Simulation summary

crystal & case & functional & remark & Be 1s XPS chemical shift vs. Be on the B site (q = -1) [eV] \\
\hline
h-boron nitride & nitrogen-on-boron antisite defect neighboring beryllium substituting for boron, at the measured lattice, charge -1, atom: Be with 3 N at 1.54 to 1.56 Å, part of the defect & HSE06 ΔSCF on r²SCAN geometries & such values missed their lab check, which had only other elements & 0.20 \\